According to r²SCAN, the NbOsTa2(1 1 0) surface (space group Fm-3m) has a surface energy γ of 2.84 J m⁻².
According to r2SCAN+rVV10, the AlCuS4Zn2(1 1 0) surface (space group I-42m) has a surface energy γ of 0.76 J m⁻².